Calculated properties

* near-interface Si-N bond in nitrided SiO<sub>2</sub> on Si(001), 0.0 Å into the amorphous SiO2 from interface 2, total charge 0, reaction: Si-N + H2 → Si-H + H-N: HISS (remark: one path at one site in one model; not checked against measurements) energy of the initial state relative to the neutral site alone and H2 in the gas 0.54 eV, energy of the transition state relative to the neutral site alone and H2 in the gas 2.41 eV, energy of the final state relative to the neutral site alone and H2 in the gas 0.97 eV
* atomic N adsorbed on hydroxylated α-Al2O3(1-102), with 4.1 terminal OH and 4.1 bridging OH per nm², coverage 0.82 per nm²: r2SCAN+rVV10 (remark: not checked against measurements; at best metastable, as a reacted form is lower in r2SCAN+rVV10; a bond of the surface opens) adsorption energy (negative if bound) -1.14 eV, adsorption energy (against half a free N2 molecule) 3.66 eV
* gaseous Mo(CO)3, name: tricarbonylmolybdenum: CCSD(T)//ωB97X-D3(BJ) adiabatic electron affinity 1.36 eV
* cyclo[C(CH<sub>3</sub>)(SiH<sub>3</sub>)CHCHCHCH]* → cyclo[C(CH<sub>3</sub>)(SiH<sub>2</sub>)CHCHCHCH]* + H* on the Si-terminated ZrSi<sub>2</sub>(021) surface (axes c < a < b): RPBE//rev-vdW-DF2 (remark: not checked against measurements) reaction energy (each species adsorbed separately) -0.94 eV
* fluorinated monoclinic HfO2(-111), with 18.3 F per nm², after adding 6.1 HF per nm², one impact of a neutral 50 eV Ar atom, incident along the normal, on a line that passes 1.12 Å from H 2.2 Å below the top and 0.58 Å from O 2.9 Å below the top, slab at 0 K, depths below the host's highest atom, negative above it: r2SCAN molecular dynamics (remark: the total energy wasn't well conserved; one trajectory, not a mean) kinetic energy of the projectile (at 26 fs) 48.97 eV, kinetic energy of the projectile (at 30.2 fs) 44.67 eV, kinetic energy of the projectile (at 44.6 fs) 6.25 eV, kinetic energy of the projectile (at 51.6 fs) 8.68 eV, kinetic energy of the projectile (at 109.9 fs) 0.82 eV, kinetic energy of the projectile (at 220.5 fs) 4.79 eV
* Mo(CH<sub>2</sub>CHCH<sub>2</sub>)<sub>4</sub> + HI → Mo(CH<sub>2</sub>CHCH<sub>2</sub>)<sub>3</sub>I + CH<sub>3</sub>CHCH<sub>2</sub> (gas-phase protonolysis): ωB97X-D3(BJ) Mo-C distance (reacting bond in the first reactant) 2.29 Å, Mo-C Mayer bond order (reacting bond in the first reactant) 1.93, Hirshfeld charge on the Mo in the first reactant 0.48 e, H-I distance (reacting bond in the second reactant) 1.61 Å, H-I Mayer bond order (reacting bond in the second reactant) 0.99
* gaseous Cr(C2H4)(CO)4⁺, quartet, cation of: tetracarbonyl(ethylene)chromium: PBE0-D3(BJ)//ωB97X-D3(BJ) (remark: a ground state's spin is unsure) electronic energy of the doublet relative to the quartet 0.01 eV
* surface reaction Al(N(CH<sub>3</sub>)<sub>2</sub>)3* -> Al(N(CH<sub>3</sub>)<sub>2</sub>)2* + N(CH<sub>3</sub>)<sub>2</sub>* on RuAl(100) with Al termination, precovered with 11.2 F per nm², 1.61 nm² cell: optB88-vdW//rev-vdW-DF2 (remark: the same calculation in rev-vdW-DF2 missed its lab check on clean surfaces' barriers; the barrier may be too high, as the path starts above the reactants' lowest state; the layer rearranges into a higher form than its reference, and a lower one may exist; the search may have missed a lower arrangement of the layer; it binds differently on the clean surface) energy of the transition state less that on the clean surface, both relative to the gas 0.05 eV
* cubic Y2O3 (Ia-3), Sb on Y's site, charge +1, spin 1/2, on the Y site with 6 O at a mean 2.28 Å, about C3 symmetry, nucleus: Y with 6 O at 2.24 to 2.32 Å, 4.02 Å from the atom with the most spin, mean of 3 alike: r2SCAN on HSE06 geometries (remark: this charge is never the stable one; the isotropic part lacks core polarization) isotropic ⁸⁹Y hyperfine coupling a -3.54 MHz, axial ⁸⁹Y hyperfine coupling b (A∥ = a + 2b) -0.40 MHz
* the gas-phase reaction Hf(MeCp)2(CH3)2 + Si(NH2)4 → Hf(MeCp)(CH3)2(NH2) + Si(NH2)3(cyclo[C(CH3)CHCHCHCH]), second reactant: a molecular model of an amino group; surface modeled: silicon nitride: r2SCAN-D4//ωB97X-D3(BJ) (remark: not checked against measurements) reaction enthalpy at 298 K 146.3 kJ/mol
* clean Ru(0001), band of the C-H stretch of CH3 bonded to N (the lower in wavenumber of 2 such; 2 modes per cell) at the reacting site before the step NMe2* → NMe* + CH3* (earlier: NMe2 is adsorbed alone), 1.0 nm² cell: r2SCAN+rVV10 (remark: such values missed their lab check in r2SCAN+rVV10) harmonic wavenumber (intensity-weighted mean) 2789 cm-1, anharmonic wavenumber (Morse estimate) 2624 cm-1, harmonic wavenumber with D in place of H 2029 cm-1
* clean Ag(111), etch step CH3F(g) → CH3 (on 2 Ag) + F (on 3 Ag) (CH3F breaking its C-F bond), 1.15 nm² cell: transition-state theory on r2SCAN+rVV10 (remark: not checked against measurements) log10 of the rate of crossing the barrier in s⁻¹ (from the gas at 1 Torr, per free site, 25 °C) -14.3, log10 of the rate of crossing the barrier in s⁻¹ (from the gas at 1 Torr, per free site, 250 °C) -6.2, log10 of the rate of crossing the barrier in s⁻¹ (from the gas at 1 Torr, per free site, 600 °C) -1.6, log10 of the rate constant of crossing the barrier in s⁻¹ (from the adsorbed state, 25 °C) -9.0, log10 of the rate constant of crossing the barrier in s⁻¹ (from the adsorbed state, 250 °C) 0.6, log10 of the rate constant of crossing the barrier in s⁻¹ (from the adsorbed state, 600 °C) 5.8
* MgO (Fm-3m), cleavage on the (111) plane, cut between atomic planes 1.21 Å apart, with O outermost on one side and Mg on the other: r²SCAN traction (at a rigid opening of 1.4 Å) 53.2 GPa, traction (at a rigid opening of 1.9 Å) 19.7 GPa, traction (at a rigid opening of 2.6 Å) 6.38 GPa, traction (at a rigid opening of 3.6 Å) 2.21 GPa
* initially bare Cu(111), then modified (added S: 4.6 per nm²), recoil ejection of S from the surface, kick along the outward normal to the S atom, which has 3 S-Cu bonds to the surface and is outermost, 0.66 nm² cell at 0 K, one trajectory after a recoil of 4.938 eV: r2SCAN molecular dynamics force pulling the S back (at 9.9 fs) 3.42 eV/Å, force pulling the S back (at 22.65 fs) 3.25 eV/Å, force pulling the S back (at 41.25 fs) 1.45 eV/Å, force pulling the S back (at 66.42 fs) 0.83 eV/Å, force pulling the S back (at 108.89 fs) 0.31 eV/Å
* H-free amorphous silicon oxycarbide with 9 at.% C (Si<sub>42</sub>C<sub>10</sub>O<sub>64</sub> model), reaction Si-C + HCl → Si-Cl + H-C of one molecule with one Si-C bond, at one 1.89 Å bond picked as typical, with the attacked Si bonded to 3 O and 1 C, and the leaving C to 4 Si at angles of 107°, 114° and 117° to the bond: r2SCAN+rVV10 (remark: the glass is a bond-switching model) zero-point correction to the energy of the molecule beside the bond before it reacts (relative to the free gas and the empty glass) 0.08 eV, zero-point correction to the reaction energy (from the free gas and the empty glass) 0.17 eV
* amorphous multicomponent oxide with In, Ga and Zn cations in a mole ratio of 2:3:1, Ga atom (bonded to 4 O; 3.94 Å from the defect) at an O vacancy (charge +2; the missing O was bonded to 2 Ga and 1 Zn; nearest metals Ga at 2.0 Å, Zn at 2.1 Å, Zn at 2.7 Å, Ga at 3.2 Å and Ga at 3.2 Å): r²SCAN (remark: not checked against measurements; a learned potential made the glass; includes a lasting rearrangement of the glass; without the cell's charged background, about 0.2 eV higher per unit of positive charge; with the core hole its sign may differ) initial-state Ga 1s binding-energy shift (relative to its element's mean in the defect-free film) -0.30 eV, initial-state Ga 1s binding-energy shift (relative to the same atom without the defect) 0.28 eV
* rutile titanium dioxide, Cr atom occupying a Ti lattice site (CrTi), net spin 1 μB at charge +1 and 2 μB at charge 0: DD-r2SCAN (remark: a lower electronic state was found; depends on the cell's size; such values missed their lab check) vertical emission energy if radiative (electron capture at charge +1) 1.63 eV
* ScAl (Pm-3m), Ru on Sc's site: r²SCAN (remark: not checked against measurements; may not be converged with the cell's size) solution energy (against bulk Ru and bulk Sc) 0.44 eV
* wurtzite ZnO containing 25 at.% beryllium relative to total cations, (0001) film at -2% biaxial strain, one quasi-random Zn36Be12O48 cell, uniform polarization reversal through the layered hexagonal structure: r²SCAN (remark: the same calculation in r2SCAN+rVV10 missed its lab check; real films switch at far lower fields) intrinsic coercive field from the path's steepest slope (forward) 38.6 MV/cm, intrinsic coercive field from the path's steepest slope (backward) 40.0 MV/cm
* wurtzite GaN (P63mc), Sc on Ga's site next to interstitial N, in its lowest form at each charge: r²SCAN (remark: not checked against measurements) lowest principal value of the elastic dipole (positive if it expands the crystal) (charge 0) 14.0 eV, middle principal value of the elastic dipole (positive if it expands the crystal) (charge 0) 17.1 eV, highest principal value of the elastic dipole (positive if it expands the crystal) (charge 0) 27.7 eV
* product complex for the gas-phase ligand-exchange reaction Hf(CH<sub>3</sub>O)(CH<sub>3</sub>)<sub>3</sub> + Al(CH<sub>3</sub>)<sub>3</sub> → Hf(CH<sub>3</sub>)<sub>4</sub> + Al(CH<sub>3</sub>O)(CH<sub>3</sub>)<sub>2</sub>, singlet: ωB97X-D3(BJ) Al-O distance (bond that the reaction forms) 1.86 Å, Al-O Mayer bond order (bond that the reaction forms) 0.53
* clean (10-10) surface of AlN, C atom (in C9H17HfN2; bonded to 3 H and N; 2.5 Å above the adsorbate-free surface's top heavy atom; one of 2 alike) of reacted HfCp(NMe2)3 (split into C9H17HfN2 (on Al and N) and C2H6N (on Al)), coverage 0.59 per nm²: PBEsol ΔSCF on r2SCAN+rVV10 geometries (remark: not checked against measurements; other products may be lower) core-level C 1s binding-energy shift (relative to C bonded to 3 H and N in gaseous HfCp(NMe2)3) -0.10 eV
* aqueous reaction of HF with the Si model cluster SiH<sub>3</sub>-SiH<sub>3</sub> that cleaves its Si–Si bond, no further explicit waters, etchant at 1 mol/L, direct path with no adduct: PBE0-D3(BJ)/SMD//B3LYP-D4 (remark: this method missed its lab check) Gibbs energy of the reactant complex relative to the separated reactants (25 °C) 15.8 kJ/mol, Gibbs energy of the transition state relative to the separated reactants (Si-F forms, Si-Si breaks and H transfer, 25 °C) 184.6 kJ/mol, Gibbs energy of the product complex relative to the separated reactants (25 °C) -71.3 kJ/mol
* amorphous oxide of Ga and Zn in the atomic ratio 1:5, Zn atom (bonded to 4 O; 3.44 Å from the defect) at an O vacancy (charge +2; the missing O was bonded to 4 Zn; nearest metals Zn at 2.3 Å, Zn at 2.4 Å, Zn at 2.6 Å, Zn at 3.3 Å and Zn at 3.4 Å): HSE06 on r2SCAN geometries (remark: such values missed their lab check; a learned potential made the glass; the sign means little, as η is near 1) quadrupole coupling C_Q of ⁶⁷Zn -30.6 MHz
* Cl-terminated Si<sub>0.5</sub>Ge<sub>0.5</sub>(100)-(2×1) with one Cl per dimer atom, etch step (*Ge)2GeCl2 + HCl(g) → (*Ge)GeCl3 + *GeH (HCl breaking the Ge-Ge back bond; once the site has reacted with 1 HCl), at the Ge that starts bonded to Cl at 2.17, Cl at 2.18, Ge at 2.45 and Ge at 2.46 Å, whose 2.46 Å bond breaks, 1.22 nm² cell: transition-state theory on r2SCAN+rVV10 (remark: this method missed its lab check on barriers; includes the strain of a crowded layer; one random arrangement of the alloy) log10 of the rate of crossing the barrier in s⁻¹ (from the gas at 1 Torr, per free site, 25 °C) -20.7, log10 of the rate of crossing the barrier in s⁻¹ (from the gas at 1 Torr, per free site, 250 °C) -10.7, log10 of the rate of crossing the barrier in s⁻¹ (from the gas at 1 Torr, per free site, 600 °C) -5.2, log10 of the rate constant of crossing the barrier in s⁻¹ (from the adsorbed state, 25 °C) -15.1, log10 of the rate constant of crossing the barrier in s⁻¹ (from the adsorbed state, 250 °C) -3.9
* Mo(110), with half a layer of O in threefold hollows (2×1), surface Mo atom (bonded to 2 O and 10 Mo, and to Cl of the adsorbate; 1.1 Å below the adsorbate-free surface's top heavy atom; one of 2 alike) beside intact adsorbed WCl5, coverage 0.89 per nm²: PBEsol ΔSCF on r2SCAN+rVV10 geometries (remark: its lab check passed, but had no case like this; partly dissociated, with a bond stretched by over 18%; at best metastable, as a reacted form is lower) core-level Mo 3d5/2 binding energy (from the Fermi level, calibrated to one measured line) 228.22 eV, core-level Mo 3d5/2 binding-energy shift (relative to the substrate's own line) 0.32 eV
* hexagonal lanthanum oxide, C atom occupying a La lattice site (CLa), net spin 0 μB at charge +1 and 1 μB at charge 0: DD-r2SCAN (remark: one charge is never the lowest (negative U); such values missed their lab check) relaxation energy (charge +1, from the geometry of charge 0) 1.14 eV, Huang Rhys factor (charge +1, from the geometry of charge 0) 38, effective phonon energy (charge +1, along the +1/0 configuration coordinate) 25 meV, effective phonon energy (charge 0, along the +1/0 configuration coordinate) 25 meV
* clean Re(0001), ordered monolayer of the carboxylic acid C19H38O2 (R-COOH → RCOO* + ½ H2, R = octadecyl), 3.81 molecules per nm², 1 per cell: rev-vdW-DF2 (remark: this kind of calculation missed its lab check) monolayer thickness (from the uncoated surface's top atom to the molecules', not counting H) 18.3 Å
* Ag_i in amorphous Ta<sub>2</sub>N, relaxed from the largest voids, mean over sites: r²SCAN (remark: not checked against measurements; a learned potential made the glass; an estimate, as the glass settled further at some sites) solution energy (against bulk Ag) 1.43 eV
* product complex of the gas-phase protolysis Rh(EtCp)(chd) + CH3OH → Rh(CH3O)(chd) + EtCpH, singlet; EtCpH: 1-ethylcyclopentadiene, chd: 1,3-cyclohexadiene: ωB97X-D3(BJ) Rh-C distance (bond that the reaction breaks) 2.23 Å, Rh-C Mayer bond order (bond that the reaction breaks) 0.98, H-O distance (bond that the reaction breaks) 4.48 Å, H-O Mayer bond order (bond that the reaction breaks) 0.00, Rh-O distance (bond that the reaction forms) 1.96 Å, Rh-O Mayer bond order (bond that the reaction forms) 0.62
* AlSb (aluminum antimonide), Li atom occupying an Al lattice site (LiAl): r2SCAN+rVV10 with HSE06 band edges (remark: a further charge may be stable) highest stable charge 0.00 e, lowest stable charge -2 e
* NaCl-type Al<sub>0.75</sub>Sc<sub>0.25</sub>N with silicon substituting for 8.33% of the cations and carbon for 8.33% of the anions, stress-free, one quasi-random Al32Sc12Si4C4N44 cell: HSE06 on r2SCAN+rVV10 geometries (remark: not checked against measurements) highest filled level relative to the wurtzite phase's (aligned at the anions) 0.41 eV, lowest empty level relative to the wurtzite phase's (aligned at the anions) -0.51 eV